{"formula": "ClH2O2Tm", "sg": "Pnma, orthorhombic", "xc": "r2SCAN+rVV10", "rms displacement at 298 K (Tm, a) [Å]": 0.090, "rms displacement at 298 K (Tm, b) [Å]": 0.063, "rms displacement at 298 K (Tm, c) [Å]": 0.071, "rms displacement at 298 K (O, a) [Å]": 0.088, "rms displacement at 298 K (O, b) [Å]": 0.085, "rms displacement at 298 K (O, c) [Å]": 0.081}
{"formula": "KTlHgSnTe4", "sg": "I222", "case": "at 300 K", "xc": "r2SCAN+rVV10", "lattice thermal conductivity within one 100 nm grain (a) [W/(m K)]": 0.41, "lattice thermal conductivity within one 100 nm grain (b) [W/(m K)]": 0.27, "lattice thermal conductivity within one 100 nm grain (c) [W/(m K)]": 0.25}